- erbium titanium germanide (ErTiGe) (space group P4/nmm): r2SCAN meta-GGA ħω_p 2.84 eV, root mean square (RMS) electron velocity on the Fermi surface 4.07 ×10⁵ m/s, electrical resistivity times electron MFP 25.9 ×10⁻¹⁶ Ω m², plasma frequency along the direction where it is lowest 1.61 eV, maximum Drude plasma frequency 3.29 eV, ρλ product along the best axis 19.6 ×10⁻¹⁶ Ω m²
- ZnGa6Al intermetallic (space group C2/m): r2SCAN meta-GGA ħω_p 8.84 eV, root mean square (RMS) electron velocity on the Fermi surface 12.6 ×10⁵ m/s, electrical resistivity times electron MFP 8.46 ×10⁻¹⁶ Ω m², plasma frequency along the direction where it is lowest 6.88 eV, maximum Drude plasma frequency 10.00 eV, ρλ product along the best axis 6.90 ×10⁻¹⁶ Ω m²
- Ca4Au5Zn3 intermetallic (space group Pm): r2SCAN meta-GGA ħω_p 4.61 eV, root mean square (RMS) electron velocity on the Fermi surface 5.89 ×10⁵ m/s, electrical resistivity times electron MFP 14.5 ×10⁻¹⁶ Ω m², plasma frequency along the direction where it is lowest 4.09 eV, maximum Drude plasma frequency 5.32 eV, ρλ product along the best axis 11.5 ×10⁻¹⁶ Ω m²
- LaGeBi (space group Cmcm): r2SCAN+rVV10 ħω_p 4.71 eV, root mean square (RMS) electron velocity on the Fermi surface 9.17 ×10⁵ m/s, electrical resistivity times electron MFP 23.2 ×10⁻¹⁶ Ω m², plasma frequency along the direction where it is lowest 1.74 eV, maximum Drude plasma frequency 6.03 eV, ρλ product along the best axis 16.0 ×10⁻¹⁶ Ω m²
- La3Co2Ni7 intermetallic (space group R-3m): r2SCAN meta-GGA ħω_p 1.77 eV, root mean square (RMS) electron velocity on the Fermi surface 1.41 ×10⁵ m/s, electrical resistivity times electron MFP 24.7 ×10⁻¹⁶ Ω m², plasma frequency along the direction where it is lowest 1.17 eV, maximum Drude plasma frequency 2.00 eV, ρλ product along the best axis 19.5 ×10⁻¹⁶ Ω m²
- La2Mg3Co2 (space group C2/m): r2SCAN meta-GGA ħω_p 2.06 eV, root mean square (RMS) electron velocity on the Fermi surface 2.70 ×10⁵ m/s, electrical resistivity times electron MFP 34.3 ×10⁻¹⁶ Ω m², plasma frequency along the direction where it is lowest 1.82 eV, maximum Drude plasma frequency 2.18 eV, ρλ product along the best axis 30.2 ×10⁻¹⁶ Ω m²
- RhCuZn3 intermetallic (space group Cmcm): r2SCAN meta-GGA ħω_p 5.62 eV, root mean square (RMS) electron velocity on the Fermi surface 7.88 ×10⁵ m/s, electrical resistivity times electron MFP 12.7 ×10⁻¹⁶ Ω m², plasma frequency along the direction where it is lowest 5.04 eV, maximum Drude plasma frequency 6.15 eV, ρλ product along the best axis 11.2 ×10⁻¹⁶ Ω m²
- YSc2Pd4Ga intermetallic (space group R-3m): r2SCAN meta-GGA ħω_p 3.49 eV, root mean square (RMS) electron velocity on the Fermi surface 3.81 ×10⁵ m/s, electrical resistivity times electron MFP 16.9 ×10⁻¹⁶ Ω m², plasma frequency along the direction where it is lowest 3.46 eV, maximum Drude plasma frequency 3.54 eV, ρλ product along the best axis 16.8 ×10⁻¹⁶ Ω m²
- strontium palladium bismuth antimonide (Sr2Pd4Bi3Sb) (space group P-4m2): r2SCAN+rVV10 ħω_p 3.70 eV, root mean square (RMS) electron velocity on the Fermi surface 5.37 ×10⁵ m/s, electrical resistivity times electron MFP 21.5 ×10⁻¹⁶ Ω m², plasma frequency along the direction where it is lowest 2.11 eV, maximum Drude plasma frequency 4.28 eV, ρλ product along the best axis 16.6 ×10⁻¹⁶ Ω m²
- LaZnGeF (space group P4/nmm): r2SCAN meta-GGA ħω_p 1.66 eV, root mean square (RMS) electron velocity on the Fermi surface 5.09 ×10⁵ m/s, electrical resistivity times electron MFP 98.2 ×10⁻¹⁶ Ω m², plasma frequency along the direction where it is lowest 0.48 eV, maximum Drude plasma frequency 2.00 eV, ρλ product along the best axis 67.6 ×10⁻¹⁶ Ω m²
- ScIr2Sn2 intermetallic (space group Pmmn): r2SCAN meta-GGA ħω_p 3.83 eV, root mean square (RMS) electron velocity on the Fermi surface 6.41 ×10⁵ m/s, electrical resistivity times electron MFP 23.1 ×10⁻¹⁶ Ω m², plasma frequency along the direction where it is lowest 2.78 eV, maximum Drude plasma frequency 4.46 eV, ρλ product along the best axis 17.2 ×10⁻¹⁶ Ω m²
- Sr2LaAg2 intermetallic (space group P4/mbm): r2SCAN meta-GGA ħω_p 2.51 eV, root mean square (RMS) electron velocity on the Fermi surface 2.88 ×10⁵ m/s, electrical resistivity times electron MFP 25.7 ×10⁻¹⁶ Ω m², plasma frequency along the direction where it is lowest 2.30 eV, maximum Drude plasma frequency 2.88 eV, ρλ product along the best axis 21.8 ×10⁻¹⁶ Ω m²
- calcium hafnium zinc antimonide (CaHfZnSb3) (space group P21/m): r2SCAN+rVV10 ħω_p 3.16 eV, root mean square (RMS) electron velocity on the Fermi surface 6.29 ×10⁵ m/s, electrical resistivity times electron MFP 32.2 ×10⁻¹⁶ Ω m², plasma frequency along the direction where it is lowest 2.13 eV, maximum Drude plasma frequency 3.59 eV, ρλ product along the best axis 24.5 ×10⁻¹⁶ Ω m²
- ScIr2Al intermetallic (space group Fm-3m): r2SCAN meta-GGA ħω_p 1.62 eV, root mean square (RMS) electron velocity on the Fermi surface 5.02 ×10⁵ m/s, electrical resistivity times electron MFP 101 ×10⁻¹⁶ Ω m²
- LaAgGa intermetallic (space group Pmma): r2SCAN meta-GGA ħω_p 3.56 eV, root mean square (RMS) electron velocity on the Fermi surface 4.31 ×10⁵ m/s, electrical resistivity times electron MFP 18.0 ×10⁻¹⁶ Ω m², plasma frequency along the direction where it is lowest 2.84 eV, maximum Drude plasma frequency 4.09 eV, ρλ product along the best axis 13.6 ×10⁻¹⁶ Ω m²
- lanthanum platinum phosphide (La2PtP2) (space group P63/mmc): r2SCAN meta-GGA ħω_p 2.01 eV, root mean square (RMS) electron velocity on the Fermi surface 4.06 ×10⁵ m/s, electrical resistivity times electron MFP 51.7 ×10⁻¹⁶ Ω m², plasma frequency along the direction where it is lowest 1.51 eV, maximum Drude plasma frequency 2.21 eV, ρλ product along the best axis 43.4 ×10⁻¹⁶ Ω m²
- BaAgIn2Pb intermetallic (space group I4mm): r2SCAN meta-GGA ħω_p 3.65 eV, root mean square (RMS) electron velocity on the Fermi surface 7.36 ×10⁵ m/s, electrical resistivity times electron MFP 30.9 ×10⁻¹⁶ Ω m², plasma frequency along the direction where it is lowest 1.91 eV, maximum Drude plasma frequency 4.26 eV, ρλ product along the best axis 23.4 ×10⁻¹⁶ Ω m²
- Hf2ZrNi4P4 (space group Pm): r2SCAN meta-GGA ħω_p 1.14 eV, root mean square (RMS) electron velocity on the Fermi surface 2.05 ×10⁵ m/s, electrical resistivity times electron MFP 89.7 ×10⁻¹⁶ Ω m², plasma frequency along the direction where it is lowest 0.94 eV, maximum Drude plasma frequency 1.29 eV, ρλ product along the best axis 76.0 ×10⁻¹⁶ Ω m²
- Mg2Au6Ga intermetallic (space group P42/mnm): r2SCAN meta-GGA ħω_p 5.75 eV, root mean square (RMS) electron velocity on the Fermi surface 9.74 ×10⁵ m/s, electrical resistivity times electron MFP 15.3 ×10⁻¹⁶ Ω m², plasma frequency along the direction where it is lowest 5.24 eV, maximum Drude plasma frequency 6.66 eV, ρλ product along the best axis 12.0 ×10⁻¹⁶ Ω m²
- yttrium silver sulfide (Y6Ag2S) (space group P21/c): r2SCAN meta-GGA ħω_p 1.30 eV, root mean square (RMS) electron velocity on the Fermi surface 1.46 ×10⁵ m/s, electrical resistivity times electron MFP 46.6 ×10⁻¹⁶ Ω m², plasma frequency along the direction where it is lowest 1.17 eV, maximum Drude plasma frequency 1.37 eV, ρλ product along the best axis 42.3 ×10⁻¹⁶ Ω m²
- Nb2Co2Ga intermetallic (space group Immm): r2SCAN meta-GGA ħω_p 4.33 eV, root mean square (RMS) electron velocity on the Fermi surface 3.46 ×10⁵ m/s, electrical resistivity times electron MFP 9.70 ×10⁻¹⁶ Ω m², plasma frequency along the direction where it is lowest 3.82 eV, maximum Drude plasma frequency 4.83 eV, ρλ product along the best axis 8.86 ×10⁻¹⁶ Ω m²
- MgZn17In intermetallic (space group R3m): r2SCAN meta-GGA ħω_p 6.00 eV, root mean square (RMS) electron velocity on the Fermi surface 8.40 ×10⁵ m/s, electrical resistivity times electron MFP 12.4 ×10⁻¹⁶ Ω m², plasma frequency along the direction where it is lowest 5.88 eV, maximum Drude plasma frequency 6.06 eV, ρλ product along the best axis 12.3 ×10⁻¹⁶ Ω m²
- Sc4RuCu2 intermetallic (space group R-3m): r2SCAN meta-GGA ħω_p 3.49 eV, root mean square (RMS) electron velocity on the Fermi surface 3.46 ×10⁵ m/s, electrical resistivity times electron MFP 14.8 ×10⁻¹⁶ Ω m², plasma frequency along the direction where it is lowest 3.47 eV, maximum Drude plasma frequency 3.53 eV, ρλ product along the best axis 14.3 ×10⁻¹⁶ Ω m²
- SrLa4Ag5 intermetallic (space group P4/mmm): r2SCAN meta-GGA ħω_p 4.14 eV, root mean square (RMS) electron velocity on the Fermi surface 5.16 ×10⁵ m/s, electrical resistivity times electron MFP 15.2 ×10⁻¹⁶ Ω m², plasma frequency along the direction where it is lowest 3.24 eV, maximum Drude plasma frequency 4.52 eV, ρλ product along the best axis 12.9 ×10⁻¹⁶ Ω m²